RbNaAsH (P3m1) | r²SCAN+rVV10 shifted to the HSE06 gap | calculated optical absorption onset relative to E_g: 0.31 eV | optical absorption edge at 10 μm⁻¹ (direct transitions only): 2.83 eV | direct-transition absorption coefficient α(589 nm): 5.0 per μm | ideal solar conversion efficiency of a 0.5 micron thick PV cell without phonon-assisted absorption: 20.8 %
SrLa2Te3 (P-3m1) | r²SCAN+rVV10 | imaginary dielectric function ε_2 (interband only) at 3 eV: 1.6 | imaginary dielectric function ε_2 (interband only) at 5 eV: 8.4
Na2Tl3GaBr6 (#12) | HSE06 | calculated band gap: 2.65 eV
KYP2S6 (P-1) | r2SCAN | electron density-of-states effective mass: 1.5 m_0 | effective density of states at the conduction band edge at room temperature: 4.6e+19 cm^-3 | energy of the next conduction band above the lowest one: 0.35 eV | hole mass: 1.8 m_0 | m_dh*: 2.9 m_0 | effective density of states at the valence band edge at room temperature: 1.2e+20 cm^-3
La3Mg2Ni4 (#12) | r2SCAN | imaginary dielectric function ε_2 (interband only) at 3 eV: 14 | imaginary dielectric function ε_2 (interband only) at 5 eV: 4.5
MgPd7As2 (#139) | r2SCAN | R at λ = 450 nm: 53 % | R at λ = 550 nm: 55 % | R at λ = 633 nm: 61 % | R at λ = 650 nm: 62 %
Ba2PmPaAs4 (#10) | r²SCAN+rVV10 | formation enthalpy: -1.48 eV/atom
K2SrMnBr6 (#14) | r²SCAN+U+rVV10 | total magnetic moment per atom: 0.00 Bohr magnetons per atom
Li2BeBr4 (#121) | r²SCAN+rVV10 | hole eff. mass (ab plane): 1.9 m_0 | effective mass of holes in the c direction: 1.1 m_0
ZrTi2Se6 (#12) | r²SCAN+rVV10 | plasma frequency: 0.76 eV | rms band velocity at the Fermi level: 2.66 ×10⁵ m/s | figure of merit ρ_0λ: 253 ×10⁻¹⁶ Ω m² | minimum unscreened plasma frequency: 0.30 eV | ħω_p (max): 0.91 eV | product of bulk resistivity and mean free path (ρ_0λ) along the optimal axis: 186 ×10⁻¹⁶ Ω m²
CdBeSe2 (#8) | r2SCAN | effective mass of electrons: 0.19 m_0
SrPt2Zn3 (#191) | r2SCAN | shear modulus G: 35.8 GPa | Young modulus: 96.4 GPa | Poisson's ratio (μ): 0.35 | mass per unit volume: 10.1 g/cc | bulk modulus B: 106 GPa | Ranganathan–Ostoja-Starzewski anisotropy index: 0.06